## BaCaAuP (barium calcium gold phosphide) (F-43m)
WC results
C44: 10.79 GPa
Poisson's ratio ν_H in the Hill approximation: 0.338
longitudinal sound velocity v_l (polycrystalline): 3.407 km/s
polycrystalline shear wave velocity: 1.684 km/s
Debye characteristic temperature from elastic data: 190.1 K

## PbSn2S3 (lead tin sulfide) (P-3m1)
DFT-r2SCAN results
C44: 48.67 GPa
Poisson's ratio ν_H in the Hill approximation: 0.259
longitudinal sound velocity v_l (polycrystalline): 4.138 km/s
polycrystalline shear wave velocity: 2.360 km/s
Debye characteristic temperature from elastic data: 266.2 K

## CaRuIrAs2 (calcium ruthenium iridium arsenide) (I-4m2)
PET-OMAD-S (machine-learned potential) results
C44: 28.15 GPa
Poisson's ratio ν_H in the Hill approximation: 0.292
longitudinal sound velocity v_l (polycrystalline): 4.081 km/s
polycrystalline shear wave velocity: 2.211 km/s
Debye characteristic temperature from elastic data: 280.6 K

## ordered Sc0.5In0.5N (R-3m)
PET-OMAD-S (machine-learned potential) results
C44: 97.59 GPa
Poisson's ratio ν_H in the Hill approximation: 0.245
longitudinal sound velocity v_l (polycrystalline): 7.134 km/s
polycrystalline shear wave velocity: 4.146 km/s
Debye characteristic temperature from elastic data: 600.7 K

## BaMg2PtAu intermetallic (I4mm)
MACE-MPA-0 (machine-learned potential) results
C44: 24.50 GPa
Poisson's ratio ν_H in the Hill approximation: 0.307
longitudinal sound velocity v_l (polycrystalline): 3.092 km/s
polycrystalline shear wave velocity: 1.631 km/s
Debye characteristic temperature from elastic data: 186.7 K

## CaGeSeO6 (P312)
SevenNet-0 (machine-learned potential) results
C44: 41.80 GPa
Poisson's ratio ν_H in the Hill approximation: 0.283
longitudinal sound velocity v_l (polycrystalline): 6.440 km/s
polycrystalline shear wave velocity: 3.540 km/s
Debye characteristic temperature from elastic data: 512.3 K

## RbLiCdS2 (rubidium lithium cadmium sulfide) (I-4m2)
PET-OMat-S (machine-learned potential) results
C44: 5.10 GPa
Poisson's ratio ν_H in the Hill approximation: 0.310
longitudinal sound velocity v_l (polycrystalline): 3.360 km/s
polycrystalline shear wave velocity: 1.764 km/s
Debye characteristic temperature from elastic data: 200.6 K

## AgCuZnSiSe4 (I-4)
PET-OMAD-S (machine-learned potential) results
C44: 31.76 GPa
Poisson's ratio ν_H in the Hill approximation: 0.345
longitudinal sound velocity v_l (polycrystalline): 4.212 km/s
polycrystalline shear wave velocity: 2.050 km/s
Debye characteristic temperature from elastic data: 244.3 K

## NbVMo2 intermetallic (Fm-3m)
DFT-HSE06 results
C44: 40.84 GPa
Poisson's ratio ν_H in the Hill approximation: 0.373
longitudinal sound velocity v_l (polycrystalline): 6.024 km/s
polycrystalline shear wave velocity: 2.714 km/s
Debye characteristic temperature from elastic data: 367.5 K

## NaAgBr6 (sodium silver bromide) (R-3)
PET-MAD-S 1.6 (machine-learned potential) results
remark: doubtful: the cell is unstable against strain in DFT
C44: 3.22 GPa
Poisson's ratio ν_H in the Hill approximation: 0.422
longitudinal sound velocity v_l (polycrystalline): 2.291 km/s
polycrystalline shear wave velocity: 0.843 km/s
Debye characteristic temperature from elastic data: 92.18 K

## Hf2ZrRh intermetallic (P4/mmm)
SevenNet-0 (machine-learned potential) results
C44: 3.02 GPa
Poisson's ratio ν_H in the Hill approximation: 0.466
longitudinal sound velocity v_l (polycrystalline): 3.271 km/s
polycrystalline shear wave velocity: 0.821 km/s
Debye characteristic temperature from elastic data: 102.8 K

## ZrAuGe2 (P4/nmm)
DFT-HSE06 results
C44: 64.02 GPa
Poisson's ratio ν_H in the Hill approximation: 0.291
longitudinal sound velocity v_l (polycrystalline): 4.572 km/s
polycrystalline shear wave velocity: 2.481 km/s
Debye characteristic temperature from elastic data: 314.3 K